First-principles data

crystal & symmetry & case & method & remark & conduction band minimum below the vacuum level [eV] & observed \\
\hline
ZrSi2O6 & C2/c & (11-1) surface, ending in O over Si, from the bulk band edges & r2SCAN meta-GGA & - & 3.0 & - \\
hexagonal La3FeAlS7 & P63, #173 & (10-10) facet, top layer a half-occupied layer of Fe, then S, from the bulk band edges & r2SCAN meta-GGA & - & 3.9 & - \\
Li2MnSiO4 & Pmn21 & (110) surface, ending in Mn over O, from the bulk band edges & r2SCAN+U & - & 0.9 & - \\
monoclinic CoTi2O2(PO4)2 & P21/c, #14 & (10-1) facet, top layer O, then O, O, a half-occupied layer of P, O, O and Ti, from the bulk band edges & r2SCAN+U & - & 5.8 & - \\
hexagonal Mo2Se3S & P-6m2, #187 & (0001) facet, top layer Se, then Mo, Se and S, from the bulk band edges & r2SCAN+rVV10 & - & 4.8 & - \\
monoclinic C6H16Ag2Cl4N2 & P21/c, #14 & (10-2) facet, top layer 2 H (out of 3 H), then C, H (out of 3 H) and Cl, from the bulk band edges & HSE06 hybrid DFT & - & 2.4 & - \\
Cu2CdGeSe2S2 & Fmm2 & (010) surface, ending in half a plane of Cu over Se, from the bulk band edges & HSE06 hybrid DFT & - & 4.7 & - \\
cubic thulium sesquioxide & - & (111) facet, top layer 3 O, then 3 O and 3 O, from the bulk band edges & HSE06 hybrid DFT & 4f levels left out & 1.4 & - \\
galena (lead monosulfide) & - & (100) facet, top layer PbS, then PbS, from the bulk band edges & r2SCAN+rVV10 & - & 3.7 & PbS (Fm-3m): electron affinity = 4.6 eV (300 K) \\
monoclinic Ag2HgSnSe3S & Cm, #8 & (110) facet, top layer a half-occupied layer of Hg, then Se, from the bulk band edges & HSE06 hybrid DFT & - & 5.1 & - \\
FeP3O11 & C2/c & (010) surface, ending in O (out of PO3) over 2 O, 2 O (out of PO3), 2 P, half a plane of O, 2 O, PO (out of PO3), 2 O, 2 Fe, 2 O, 2 O, PO2 (out of PO3) and 2 P, from the bulk band edges & r2SCAN+U & - & 7.3 & - \\
hexagonal Dy3CuGeS7 & P63, #173 & (10-10) facet, top layer a half-occupied layer of Cu, then 2 S, from the bulk band edges & r2SCAN meta-GGA & 4f levels left out & 3.5 & - \\
hexagonal rubidium magnesium trichloride (RbMgCl3) & P63/mmc, #194 & (10-10) facet, top layer a half-occupied layer of Rb2Cl2, then 2 Cl, from the bulk band edges & r2SCAN+rVV10 & - & 1.0 & - \\
β-TaON & P21/c & (11-1) surface, ending in O over N, from the bulk band edges & HSE06 hybrid DFT & - & 4.2 & - \\
tetragonal niobium(III) nitride (NbN) & I41md, #109 & (101) facet, top layer N, then Nb, from the bulk band edges & HSE06 hybrid DFT & - & 3.8 & - \\
pyrite-type MnSe2 & Pa-3 & (100) surface, ending in Se over Mn, from the bulk band edges & HSE06 hybrid DFT & - & 3.8 & - \\
triclinic CaSn2F6 & P-1, #2 & (001) facet, top layer F, then Sn, from the bulk band edges & HSE06 hybrid DFT & - & 1.8 & - \\
monoclinic VP2O7 & P21, #4 & (10-1) facet, top layer O (out of 3 O), then O, P2O, 2 O (out of 3 O) and O, from the bulk band edges & r2SCAN+U & - & 8.6 & - \\
orthorhombic Y2Cu2O5 & Pnma, #62 & (010) facet, top layer Y, then 2 O, from the bulk band edges & HSE06 hybrid DFT & - & 2.0 & - \\
La11Y5O24 & C2 & (110) surface, ending in LaO2 over La3O4, from the bulk band edges & r2SCAN meta-GGA & - & 0.6 & - \\
monoclinic Cd2Ge2AsP3 & C2, #5 & (100) facet, top layer a half-occupied layer of AsP, then CdGe, from the bulk band edges & HSE06 hybrid DFT & - & 4.2 & - \\
tetragonal Mg2TeSe & I-42d, #122 & (110) facet, top layer Mg, then TeSe, from the bulk band edges & r2SCAN+rVV10 & - & 3.2 & - \\
monoclinic Li2Nb4O11 & C2/m, #12 & (40-1) facet, top layer O, then Li (out of LiO), a half-occupied layer of Nb, 2 O, O (out of LiO) and Nb, from the bulk band edges & HSE06 hybrid DFT & - & 4.1 & - \\
Zn4MnTe5 & Cm & (30-2) surface, ending in Zn4MnTe5 over Zn4MnTe5, from the bulk band edges & r2SCAN+rVV10 & - & 3.5 & - \\
monoclinic KTlO & C2/m, #12 & (100) facet, top layer K, then Tl, from the bulk band edges & HSE06 hybrid DFT & - & 2.0 & - \\
monoclinic Ba2Cu2HfSe5 & C2/m, #12 & (10-1) facet, top layer Cu, then Se, from the bulk band edges & r2SCAN+rVV10 & - & 4.4 & - \\
Ba2CrO5 & C2/m & (20-1) surface, ending in 2 O over Cr, from the bulk band edges & r2SCAN meta-GGA & - & 3.5 & - \\
trigonal Cd2SeS & P3m1, #156 & (11-20) facet, top layer Cd2SeS, then Cd2SeS, from the bulk band edges & r2SCAN+rVV10 & - & 4.8 & - \\
monoclinic zinc fluoborate (Zn(BF4)2) & C2/c, #15 & (010) facet, top layer 2 F, then 2 B (out of B2F4), 4 F (out of B2F4), 2 F and Zn, from the bulk band edges & r2SCAN+rVV10 & - & 3.8 & - \\
monoclinic SrZrGe2O7 & C2, #5 & (100) facet, top layer GeO, then O, from the bulk band edges & HSE06 hybrid DFT & - & 3.1 & - \\
Ca2PdO4 & Pbam & (010) surface, ending in O over Pd, from the bulk band edges & HSE06 hybrid DFT & - & 5.0 & - \\
sillenite bismuth silicon oxide & - & (100) facet, top layer 2 O, then Bi2O2, from the bulk band edges & HSE06 hybrid DFT & - & 2.8 & - \\